Crystal  Space group  Case  Theory  Remark  Result  experiment
Mo4GaSe8 (molybdenum gallium selenide)  F-43m  (111) in-plane biaxial strain of -0.5%  GGA-PBEsol  -  maximum spin magnetic moment on a single atom 0.149 μ_B; energy relative to the unstrained structure 0.014 meV per atom; half-trace of the in-plane stress tensor (compression negative) -0.539 GPa  -
In  P63/mmc  -  SCAN  doubtful  density of states within about 0.2 eV of the Fermi energy 0.416 states/eV per atom; ⟨v_F⟩ 12.99 10⁵ m/s  -
InS (indium sulfide)  -  nanosheet, uniaxially strained in-plane by -1.5%, normal to a shortest lattice vector  PBE+SOC  -  ionization potential 6.28 eV  -
brucite H2MgO2  P-3m1  -  rVV10  -  B_0 58 GPa  bulk modulus = 40 GPa (brucite, 298 K)